DFT results

ZrSi2 [Cmcm], cleavage along the (010) plane, C49 structure, axes c < a < b, cut between atomic planes 1.53 Å apart, with Si outermost on both sides by DFT (r2SCAN) (remark: not checked against measurements) -> rigid work of separation (both faces together, unrelaxed) 3.91 J/m², peak traction (in rigid separation) 29.2 GPa, opening at the peak traction 0.6 Å, rigid work of separation per broken bond 0.55 eV